First-principles data

According to DFT (PBE), MgZnGeSe$_4$ [C2/m, #12] has a Ge-site bond length averaged over the 6 nearest neighbours of 2.687 Å.
According to DFT (PBEsol), GeVN2F2 [Pm] has a Ge-site bond length averaged over the 6 nearest neighbours of 2.109 Å.
At the rVV10 level, TiGeSe$_4$ [P2/m, #10] shows a Ge-site bond length averaged over the 6 nearest neighbours of 2.649 Å.
According to DFT (PBE), ZrGe$_3$O$_8$ [P2/m, #10] has a Ge-site bond length averaged over the 6 nearest neighbours of 1.936 Å.